{"formula": "orthorhombic AlBiO4(100)", "sg": "Cmmm", "case": "6.5 Å slab", "xc": "vdW-DF3-opt2", "ionization potential [eV]": 7.43}